Computed values

When the transition state of the gas-phase ligand exchange Ni(CH2CHCH2)Cp + SiCl(CH3)3 → NiCpCl + Si(CH2CHCH2)(CH3)3 (singlet pathway) is calculated with ωB97X-D3(BJ), the Ni···C separation in the bond undergoing cleavage is 2.06 Å, the MBO of the breaking Ni–C bond is 0.56, the Si···Cl separation in the bond undergoing cleavage is 3.22 Å, the MBO of the breaking Si–Cl bond is 0.05, the distance between the Ni and Cl atoms of the bond being made is 2.17 Å and the Mayer bond order (MBO) of the Ni–Cl bond being formed is 0.86.
When the transition state of the gas-phase protolysis Ni(EtCp)2 + N2H4 → Ni(NH2NH)(EtCp) + EtCpH (singlet path; EtCpH: 1-ethylcyclopentadiene) is calculated with ωB97X-D3(BJ), the Ni···C separation in the bond undergoing cleavage is 2.18 Å, the MBO of the breaking Ni–C bond is 0.89, the H···N separation in the bond undergoing cleavage is 1.51 Å, the MBO of the breaking H–N bond is 0.20, the distance between the Ni and N atoms of the bond being made is 1.88 Å and the Mayer bond order (MBO) of the Ni–N bond being formed is 0.71.